Computed values

compound  symmetry  case  theory  remark  result
AlCoMn2  F-43m  silver replacing manganese (next to 4 Al and 4 Mn), 12.5% Ag doping  r2SCAN  -  total spin magnetic moment of the cell 30 Bohr magnetons; maximum atom-resolved spin moment 3.697 Bohr magnetons
VS2N3Br2  P-1  neutral S vacancy (site 1 of 2), 32-atom cell  rVV10  -  total spin magnetic moment of the cell 2 Bohr magnetons
chalcopyrite CGSe  I-42d  zirconium replacing copper, on 1 of 8 sublattice sites  PBEsol  doubtful: the moment doesn't fit the electron count, so bands are partly filled on this k-mesh  total spin magnetic moment of the cell 1.22 Bohr magnetons; maximum atom-resolved spin moment 0.403 Bohr magnetons
MnTe2S6  C2/m  neutral antisite manganese on the tellurium sublattice, supercell of 27 atoms  LDA  -  total spin magnetic moment of the cell 12 Bohr magnetons; maximum atom-resolved spin moment 3.265 Bohr magnetons